Simulation summary

- WPd$_9$Zn$_2$ (space group No. 123): r²SCAN unscreened free-electron (Drude) plasma energy 3.31 eV, lowest of the three principal unscreened plasma energies 2.36 eV, plasmonic FOM (−Re ε/Im ε) at 633 nm 0.38, fraction of incident sunlight absorbed by an opaque specimen 35 %, visible light transmission (VLT) through a 10 nm film 16 %, hyperbolic spectral bandwidth Δ(ħω) 0.00 eV